Calculated properties

Compound	Symmetry	System	Functional	Remark	Result
a 5-atom In cluster on bare rutile TiO2(110)	-	lowest form found, unreacted with the surface	PBEsol	the same calculation in r2SCAN+rVV10 missed its lab check; a larger cell may hold a lower, longer shape; depends on the slab's thickness	energy released per atom when isolated adatoms aggregate into the cluster (positive if exothermic) -0.41 eV; binding energy of one atom to the rest of the adsorbed cluster, relative to an isolated adatom (positive if bound) -0.59 eV; average binding energy per atom of the supported cluster, free-atom reference (positive = bound) 2.27 eV; energy cost of dividing into two surface-bound clusters with 3 and 2 atoms -0.82 eV
amorphous gallium zinc oxide with an atomic Ga:Zn ratio of 1:2	-	Zn atom (with a share of the trapped electrons; neighbours O at 1.88 and 2.01 Å; nearest metal Ga at 2.34 Å; 1.53 Å from the defect) at an O vacancy (charge 0; the missing O was bonded to 2 Ga and 1 Zn; nearest metals Zn at 1.5 Å, Ga at 1.9 Å, Ga at 2.4 Å, Ga at 2.9 Å and Zn at 3.2 Å)	LAK on r2SCAN geometries	such values missed their lab check; a learned potential made the glass; includes a lasting rearrangement of the glass	⁶⁷Zn NMR quadrupolar coupling parameter C_Q 48.7 MHz; quadrupole asymmetry parameter η 0.34
α-cristobalite SiO2(101) with 4.9 single silanols per nm²	-	band of the C-C stretch of CH3 bonded to C (mixed with the skeletal bend at C bonded to three C and Hf; 2 modes per cell) at the reacting site after the step O-H* + Hf(MeCp)2Me(OMe) → O-Hf(MeCp)2Me* + MeOH, 1.6 nm² cell	PBEsol	such values missed their lab check in r2SCAN+rVV10; the product may have lower forms	intensity-weighted band centre (harmonic) 629 cm^-1
AlAs	F-43m	arsenic recoil atom, 144-atom simulation box at 0 K, individual trajectory at recoil energy 17.2 eV, 4 bonded Al neighbours, impulse along [0.75 0.4 1] at 54° to the direction towards one of them, As atom 3.8 Å forward along the recoil axis and 1.4 Å off it	r2SCAN molecular dynamics	-	number of surviving Al vacancies 0.00; number of surviving As vacancies 1; final N_int + N_off-site + N_antisite 2; number of replacement atoms (excluding antisites) 0.00; final PKA displacement 5.6 Å
4H-SiC:Ti (P63mc, 1.56% of C sites, [Ti] = 7.6×10²⁰ cm⁻³)	-	neutral dopants periodically arranged on quasi-cubic sites (4 Si neighbors, Cs symmetry), undoped lattice constants from r2SCAN, SOC omitted	r²SCAN	not checked against measurements	number of delocalized host-band carriers per dopant atom 0.00
argutite (GeO2)	-	Hg on the Ge site (HgGe), minimum-energy configuration at every charge state	HSE06	not checked against measurements	formation energy change ΔE_form at the VBM for defect charge -2 and a -1.5% hydrostatic change in cell volume 454 meV; formation energy change ΔE_form at the VBM for defect charge -2 and a +1.5% hydrostatic change in cell volume -437 meV; strain-induced shift in formation energy under -2% in-plane biaxial strain on (001), q = -2, EF = E_VBM 745 meV; strain-induced shift in formation energy under +2% in-plane biaxial strain on (001), q = -2, EF = E_VBM -607 meV; formation energy relative to the unstrained crystal at -1% strain under [100] uniaxial stress, charge -2, Fermi energy at the valence band edge 101 meV; formation energy relative to the unstrained crystal at +1% strain under [100] uniaxial stress, charge -2, Fermi energy at the valence band edge -86 meV
the reaction AlCpCl2* → AlCl2* + (Cp)* on Al/Cu-terminated θ-CuAl2(101)	-	-	harmonic transition-state theory on rev-vdW-DF2	this method missed its lab check on barriers	log10 of the forward rate constant in s⁻¹ at 200 °C 6.7; log10 of the forward rate constant in s⁻¹ at 300 °C 7.7; log10 of the forward rate constant in s⁻¹ at 400 °C 8.5; log10 of the backward rate constant in site⁻¹ s⁻¹ at 300 °C and unit coverages 9.0; reactive sticking coefficient at 300 °C (log10) 0.0
free-standing (011) slab of polar orthorhombic (Pca21) HfO2 with 8 cation layers	-	1×2 slab, polar c axis, OH⁻ and H⁺ adsorbed on the positive and negative faces respectively, 3 of each per 74 Å² cell	PBEsol on r2SCAN+rVV10 geometries	not checked against measurements; it may have no barrier to the lower form; sensitive to the arrangement of H; only metastable	vacuum level difference between the polar faces (positive minus negative) 0.11 eV
amorphous gallium zinc oxide with an atomic Ga:Zn ratio of 2:1	-	O atom (neighbours Zn at 1.83 Å (which has 3 O), Zn at 1.87 Å (4 O), Zn at 1.89 Å (4 O)), undefected host, quenched structure no. 6, broadening width 1 eV, energies corrected to reproduce the experimental peak in ZnO	r2SCAN with half a core hole	not checked against measurements; a learned potential made the glass	O K-edge absorption intensity at the top of peak 1 of 2 (as a cross section) 1.15 Mb; O K-edge absorption cross section at the 2nd of 2 peaks 0.63 Mb
MgO	Fm-3m	Al on Mg's site next to a vacancy of Mg, in its lowest form at each charge	HSEsol	not checked against measurements	relaxation volume (charge state +1, electron reservoir at the VBM) -2.2 Å³; trace of the relaxation volume tensor for q = +1, EF at the CBM 7.9 Å³
clean Cu(111)	-	surface Cu atom (bonded to 9 Cu, and to O of the adsorbate; 0.1 Å above the adsorbate-free surface's top heavy atom) beside intact adsorbed tBuOH, θ = 1.14 nm⁻²	r2SCAN on r2SCAN+rVV10 geometries	-	net Bader charge of the copper atom in the ground state 0.16 e; Cu Bader charge (core-hole state, incl. hole charge) 0.66 e
a shorted capacitor of polar (Pca21) Hf0.5Zr0.5O2 (001) between Ti-ended TiN(111) electrodes	-	8 cation planes thick, ordered alloy, rock-salt TiN strained to fit the film, abrupt single-domain model, polarization counted from cubic fluorite, with Mo in place of the metal of the electrode's first plane at its top interface, polarized away from the top interface, planes counted from the interface that the polarization points away from	r2SCAN+rVV10	not checked against measurements; the film became distorted at an interface	local density of states at the Fermi energy in cation plane 1 0.11 per eV per cation; local density of states at the Fermi energy in cation plane 2 0.0086 per eV per cation; local density of states at the Fermi energy in cation plane 3 0.00049 per eV per cation; local density of states at the Fermi energy in cation plane 4 0.00011 per eV per cation; local density of states at the Fermi energy in cation plane 5 0.00062 per eV per cation; local density of states at the Fermi energy in cation plane 6 0.0095 per eV per cation
Ni at the Σ3 (111)[1-10] symmetric tilt grain boundary (coherent twin) in fcc Rh	-	substituting for Rh, 5.33 solute atoms per nm²	LDA + Landauer transport	the same calculation in r2SCAN missed its lab check on pure metals' clean boundaries; what a magnetic solute adds depends strongly on the functional; the functionals differ on the solute's moment; may not be converged; its magnetic state is unsure	change in specific resistance relative to the clean grain boundary 0.11 fΩ m²; area-specific resistance 0.188 fΩ m²; mean electron reflectivity 29.3 %; Landauer conductance per unit area 1.561 ×10¹⁵ S/m²
adsorbate-free zinc-blende ZnS(110) surface	-	etch step *ZnBr + HBr(g) → *ZnBr-Br + H (on 1 S), where Br is shared with Zn (HBr splitting its H-Br bond; once the site has reacted with 1 HBr), A = 1.22 nm² per surface cell	rev-vdW-DF2//r2SCAN+rVV10	not checked against measurements; a higher saddle may lie on the way; the saddle covers only a later part of the step	activation energy from the initial state 0.44 eV; transition state energy with respect to the separated reactants -0.41 eV
wurtzite GaN	P63mc	Mg on Ga's site next to Mn on Ga's site, charge 0, spin 3/2, about Cs symmetry, nucleus: Ga with 4 N at 1.94 to 1.98 Å, 3.18 Å from the atom with the most spin, mean of 2 alike	HSE06	the isotropic part lacks core polarization	A_iso(⁶⁹Ga) 29.9 MHz; axial hyperfine coupling constant b of ⁶⁹Ga (with A∥ = a + 2b) 1.78 MHz
Mo3Si	Pm-3n	Ir migration by the vacancy mechanism, on Mo's site, paired with a vacancy of Mo, rich limits set by the pure elements or spontaneous vacancies, ignoring other compounds	RPBE on r2SCAN geometries	the same calculation in r2SCAN missed its lab check; an upper bound; diffusion in real samples may be far faster	Ea for diffusion, equilibrium cv, Mo-rich 3.98 eV; Ea for diffusion, equilibrium cv, Si-rich 3.57 eV
CO adsorbed on fluorinated bixbyite Y2O3(111), with 9.3 F per nm²	-	coverage 0.52 per nm², intact	RPBE-D3//r2SCAN+rVV10	not checked against measurements; one of several forms of this termination	adsorption energy (negative if bound) -0.24 eV
amorphous indium zinc oxide with an atomic In:Zn ratio of 2:1	-	O atom (bonded to 3 In and 1 Zn; 3.35 Å from the defect) at an O vacancy (charge +2; the missing O was bonded to 2 In and 1 Zn; nearest metals In at 2.4 Å, Zn at 2.6 Å, In at 2.8 Å, In at 3.0 Å and In at 3.1 Å)	HSE06 on r2SCAN geometries	such values missed their lab check; a learned potential made the glass; the sign means little, as η is near 1	¹⁷O quadrupolar coupling constant C_Q 3.61 MHz
rutile SnO2	P42/mnm	Co on Sn's site, charge 0, spin 1/2, about D2h symmetry, nucleus: Sn with 6 O at 2.05 to 2.08 Å, 3.15 Å from the atom with the most spin, mean of 2 alike	HSE06	-	site spin magnetisation (Voronoi-cell integration) 0.000 electrons; d contribution to the site's PAW-sphere spin magnetisation -0.001 electrons
Al8SbAs7	F-43m	interstitial Au, an ordered alloy	HSE06	-	nearest-neighbor Au-Al distance (charge state +1) 2.51 Å; nearest-neighbor Au-Al distance (charge state -1) 2.51 Å
gas-phase oxidative addition NbCp(CO)3 + CH4 → NbH(CH3)Cp(CO)3	-	-	transition-state theory with Eckart tunneling on ωB97M-V//ωB97X-D3(BJ)	this method missed its lab check on rates; part of the path wasn't followed, so the barrier may be higher; may be far slower at low pressure	log₁₀ of the rate coefficient in cm³ molecule⁻¹ s⁻¹ at 100 °C in the high-pressure limit -22.6; log₁₀ of the rate coefficient in cm³ molecule⁻¹ s⁻¹ at 200 °C in the high-pressure limit -20.6; log₁₀ of the rate coefficient in cm³ molecule⁻¹ s⁻¹ at 300 °C in the high-pressure limit -19.2; log₁₀ of the rate coefficient in cm³ molecule⁻¹ s⁻¹ at 400 °C in the high-pressure limit -18.2
amorphous oxide with a metal composition of In:Ga:Zn = 2:1:3	-	Zn atom (neighbours O at 1.93, 1.93, 1.95 and 2.07 Å; nearest metal Zn at 2.71 Å; 2.78 Å from the defect) at interstitial H (charge +1; as a hydroxyl; nearest metals In at 2.7 Å, In at 2.8 Å, Zn at 2.8 Å, Zn at 2.8 Å and Ga at 3.1 Å)	r²SCAN	such values missed their lab check; a learned potential made the glass; includes a lasting rearrangement of the glass; the sign means little, as η is near 1	⁶⁷Zn NMR quadrupolar coupling parameter C_Q -10.9 MHz; quadrupole asymmetry parameter η 0.89
Si–Si bond scission in SiH2F-SiH3 (Si cluster model) by aqueous F⁻ in the presence of NH4⁺	-	3 more waters included explicitly, 1 mol dm⁻³ etchant with its components already associated, proceeds associatively	PBE0-D3(BJ)/SMD//B3LYP-D4	this method missed its lab check	free energy of activation ΔG_act (25 °C, max. rise from reactants or any prior minimum) 68.4 kJ mol⁻¹; base-10 logarithm of the per-bond Eyring rate in s⁻¹ at 25 °C and a pre-associated etchant concentration of 1 mol L⁻¹ 0.8
(001) silicon with Hf0.5Zr0.5O2 over an interlayer of SiO2	-	O vacancy (charge +2; 0.9 Å into the amorphous Hf0.5Zr0.5O2 from the SiO2/Hf0.5Zr0.5O2 interface nearest the channel's lower face; nearest its centre are O at 2.1 Å, Zr at 2.2 Å and O at 2.3 Å) in a stack	PBEsol on HSE06 geometries	atoms' shifts narrowly missed their lab check; one small model of the interface; includes a wider rearrangement of the stack; atoms move off their sites	change in initial-state O 1s binding energy caused by the defect at one atom 2.1 Å from its centre 0.54 eV; change in initial-state Zr 3d binding energy caused by the defect at one atom 2.2 Å from its centre -0.04 eV; mean initial-state O 1s core-level shift (CLS) in binding energy due to the defect for 2 atoms at 2.3 Å from its centre 0.31 eV; change in initial-state Zr 3d binding energy caused by the defect at one atom 2.4 Å from its centre -0.07 eV; change in initial-state O 1s binding energy caused by the defect at one atom 2.7 Å from its centre 0.21 eV; change in initial-state O 1s binding energy caused by the defect at one atom 2.8 Å from its centre -0.17 eV